Compound & Case & Theory & I-H distance (breaking bond) [Å] & Mayer bond order for the I-H bond being cleaved & d(Rh–I) of the forming bond [Å] & Forming-bond Rh-I Mayer BO & d(Rh–H) of the forming bond [Å] & Forming-bond Rh-H Mayer BO \\
\hline
transition state of the gas-phase oxidative addition Rh(hfac)(CO)2 + HI → RhH(hfac)I(CO)2 & singlet path; hfac: hexafluoroacetylacetonate & ωB97X-D3(BJ) & 1.83 & 0.55 & 2.79 & 0.64 & 1.70 & 0.43 \\